DFT results

LDA predicts that orthorhombic CoFe in Cmmm, orthorhombic has a total magnetic moment per atom of 2.08 μB/atom. When CoFe (Pm-3m) is measured, the saturation moment per atom is 2.5 μB (0 K). LDA gives trigonal Fe₂Ni in P-3m1, trigonal a total magnetic moment per atom of 2.00 μB/atom. AM05 predicts that tetragonal Sr₂TiRuO₆ in P4/mmm, tetragonal (pressure: 1.5 GPa) has a total magnetic moment per atom of 0.03 μB/atom. r2SCAN predicts that triclinic K₂V₅O₁₀ in P1, triclinic has a total magnetic moment per atom of 0.06 μB/atom. vdW-DF-C09 gives CdCl2-type nickel iodide (remark: not the ground state) a total magnetic moment per atom of 0.64 μB/atom. PBEsol gives tetragonal barium iron niobate (Ba₂FeNbO₆) in P4/mmm, tetragonal a total magnetic moment per atom of 0.39 μB/atom. r2SCAN predicts that monoclinic NiAl₃O₆ in Pc, monoclinic has a total magnetic moment per atom of 0.10 μB/atom. PBEsol predicts that MgCuZn4O6 in P3m1 has a total magnetic moment per atom of 0.00 μB/atom. PBE gives orthorhombic Li₂VFeGa in Cmce, orthorhombic a total magnetic moment per atom of 0.00 μB/atom. WC predicts that rutile FeF2 in P42/mnm (-1% biaxial strain in the (001) plane) has a total magnetic moment per atom of 0.00 μB/atom. As measured, FeF2 (amorphous) has a saturation moment per atom of 1.3 μB (film, approximate; saturated at high field, below 21 K, magnetization). PBEsol predicts that trigonal MnFe₂Ni₉ in P-3m1, trigonal (+3% axial strain in the [11-20] direction) has a total magnetic moment per atom of 1.20 μB/atom. PBEsol predicts that cubic SrEu₃O₄ in Pm-3m, cubic has a total magnetic moment per atom of 2.61 μB/atom. PBEsol predicts that calcite-type FeBO3 in R-3c (+1.6% uniaxial strain along [0001]) (remark: not the ground state) has a total magnetic moment per atom of 0.92 μB/atom. LDA gives rhombohedral copper chromium disulfide (CuCrS₂) in R3m, rhombohedral (ε_biax = +1% in the (0001) plane) a total magnetic moment per atom of 0.75 μB/atom. PBEsol predicts that AgCrS2 in C2/m (+2.4% biaxial strain in the (001) plane) has a total magnetic moment per atom of 0.00 μB/atom. PBE gives cubic NiW₃ in Fm-3m, cubic (lattice fixed to that of TaW₃) a total magnetic moment per atom of 0.00 μB/atom. LDA gives Mo3Mn3IrCo in Pm (on the lattice of Mo3Mn3IrPt) a total magnetic moment per atom of 0.18 μB/atom. RPBE predicts that cubic Ni₂MnGa in Fm-3m, cubic has a total magnetic moment per atom of 1.06 μB/atom. When it is measured, the saturation moment per atom is 1.05 μB. PBEsol gives triclinic copper metavanadate (CuV₂O₆) in P-1, triclinic (ε_biax = -0.75% in the (010) plane) a total magnetic moment per atom of 0.11 μB/atom. PBE gives trigonal WReS₃Se in P3m1, trigonal a total magnetic moment per atom of 0.06 μB/atom. PBEsol gives trigonal MnCoSeTe in P3m1, trigonal (+1.5% axial strain in the [0001] direction) a total magnetic moment per atom of 0.76 μB/atom. PBEsol predicts that Fe2InO4 in R-3m has a total magnetic moment per atom of 1.29 μB/atom. LAK predicts that tetragonal MgMnGe in P4/nmm, tetragonal (-2.25% axial strain in the [001] direction) has a total magnetic moment per atom of 1.10 μB/atom. LDA predicts that rhombohedral MnSnCl₆ in R3, rhombohedral ((0001) biaxial strain, ε_∥ = +3%, ε_⊥ = 0) has a total magnetic moment per atom of 0.62 μB/atom.